Calculated properties

## intermetallic Li2DyRhPt2 (P-3m1)
PBEsol results
bulk modulus: 116 GPa

## Hf5Mo3O (P4/mmm)
PBEsol results
bulk modulus: 173 GPa

## tetragonal AgI
r2SCAN+rVV10 results
bulk modulus: 18 GPa
lab value: AgI (wurtzite, P63mc): bulk modulus 23.84 GPa (298 K, adiabatic, Hill average of measured single-crystal constants, ultrasonic pulse)

## monoclinic WO3 (P2_1/c)
r²SCAN results
bulk modulus: 38 GPa
lab value: bulk modulus 27 GPa